First-principles data

BLYP+D3(BJ) run on BaPbAlBiO₆ [F4̄3m] finished: calculated bandgap = 0.0 eV
DFT-HSE06 run on Y2ZrIr3 [P63/mmc], (10-10) surface, 14.6 Å film finished: density of states within about 0.2 eV of the Fermi energy = 0.448 states/eV per atom
DFT-r2SCAN run on BaAgCuS₂ [Cmme] finished: orientationally averaged effective hole mass (harmonic average) = 0.690 m0
PET-OMAD-S (machine-learned potential) run on ScGeTe4 [Cmc21], sheet, 1 layer (remark: doubtful: it includes the strain energy of another functional's geometry) finished: formation energy = -0.5 eV/atom
PBEsol+DMFT run on VFe₂Pd₆ [Fmmm] finished: long-time d-shell moment in the paramagnet (maximum over sites) = 2.693 μB, instantaneous d-shell moment (maximum over sites) = 2.869 μB
N12 run on Pd₄Ag₅ [I4/mmm], substitutional Cd impurity at the Ag site (CdAg) (next to 6 Ag and 6 Pd), 1 of 15 replaced (remark: doubtful) finished: density of states within about 0.4 eV of the Fermi energy = 0.456 states/eV per atom
DFT-HSE06 run on VAlO₃ [P2₁/m], (100) facet, 4.9 Å thick film (remark: not the ground state) finished: nearest-neighbor distance averaged over all atoms = 1.780 Å, distance between the top and bottom atomic planes of the slab = 4.026 Å, minimum interatomic distance = 1.722 Å
MGGAC run on Nb₂VAu [P4/mmm], (110) facet, 11.4 Å thick film finished: E_vac − EF = 4.5 eV
DD-PBE0 run on monoclinic Ga₂Se₃, substitutional Ir impurity at the Ga site (IrGa) (site 1 of 2), 1 of 12 replaced finished: calculated width of the largest electronic gap close to EF = 0.950 eV, calculated electronic gap between occupied and empty levels = 0.950 eV [observed: undoped Ga2Se3 (β, Cc): band gap 1.96 eV (300 K, indirect, electroabsorption)]
DFT-HSE06 run on Co₅NiGa₆, (010) thin film, thickness ≈ 12 Å, indexed as {110} in the underlying cubic cell, Ru substituted for the outermost Co finished: E_vac − EF = 4.7 eV
DFT-PBEsol run on Sc5Rh4Sn [P4/mmm] (remark: without LO-TO splitting) finished: highest optical phonon frequency at Γ = 318 1/cm
r²SCAN+D4 run on B₄P₂AsSb [R3m], (112̄0) facet, 8.4 Å thick film finished: electron affinity (EA) = 4.8 eV
PET-OMat-S (machine-learned potential) run on Zr3N4 [R-3m], (11-20) surface, 5.1 Å film finished: surface energy γ = 2.0 J/m2
DFT-PBEsol run on LaZr2NbO8 [C2], neutral Zr vacancy (4-fold site), 24-atom cell, from the pure elements (remark: doubtful: the cell isn't fully relaxed) finished: E_form = 14.7 eV
DFT-PBEsol run on Re₃Ru [Imm2], (100) facet, 8.2 Å thick film finished: calculated bandgap = 0.0 eV
DFT-PBEsol run on BaCo₆As₄ [I4/mmm] finished: frequency of the lowest Γ-point optical mode (negative values denote imaginary frequencies) = 76.70 1/cm